DFT results

compound; symmetry; system; functional; remark; result
Ti4TaRu; C2/m; Hf substituting for Ti (next to 1 Ru), 1 in 24; GGA-PBEsol; -; density of electronic states g(E) within roughly 0.4 eV on either side of the Fermi level 1.191 states/eV per atom
TiCuSb; I4/mmm; (001) surface, 13.4 Å film; DFT-LDA; doubtful: it includes the strain energy of another functional's geometry; E_surf 1.02 J/m²